Calculations on LaCuGeF in P4/nmm with r²SCAN yield a ⟨q_Bader⟩(La) of 1.85 e, a ⟨q_Bader⟩(Cu) of -0.21 e, a ⟨q_Bader⟩(Ge) of -0.78 e and a ⟨q_Bader⟩(F) of -0.85 e.

Calculations on the cesium gold iodide Cs6Au5I in C2/m with r²SCAN yield a convex hull distance ΔE_hull of 59 meV/atom, a cohesive energy per atom of 2.41 eV per atom, a theoretical density of 5.28 g/cm3 and a formation energy E_f calculated with spin–orbit coupling (SOC) of -0.487 eV per atom.

With r²SCAN, we obtain for KNd(SO4)2 in P-1 an occupation n_3p per K atom of 6.0, a centroid of the occupied K 3p PDOS (E_VBM = 0) of -10.37 eV, an occupation n_5d per Nd atom of 1.1, a centroid of the occupied Nd 5d PDOS (E_VBM = 0) of -3.79 eV, an occupation n_3p per S atom of 1.2 and a centroid of the occupied S 3p PDOS (E_VBM = 0) of -5.98 eV.

Calculations on Mg3Ag4 intermetallic in I4/mmm with r²SCAN yield an avg. Bader vol. (Mg) of 6.3 Å³ and an avg. Bader vol. (Ag) of 26.6 Å³.

With HSE, we obtain for the calcium gold germanide Ca3Au2Ge in Cmmm a computed band gap of 0.00 eV.

Calculations on Sn4SbTe2Se in P2/m with r2SCAN+rVV10 yield an occupation n_5s per Sn atom of 1.8, a centroid of the occupied Sn 5s PDOS (EF = 0) of -6.34 eV, an occupation n_5p per Sn atom of 2.0, an occupation n_5s per Sb atom of 1.6, a centroid of the occupied Sb 5s PDOS (EF = 0) of -9.26 eV and an occupation n_5p per Sb atom of 3.5.

Calculations on the thallium nickel bromide Tl2NiBr6 in Fm-3m with r2SCAN+U+rVV10 yield a net magnetization of 0.01 μ_B/atom.

Calculations on AuGaSn intermetallic in P4/nmm with HSE yield a computed band gap of 0.00 eV.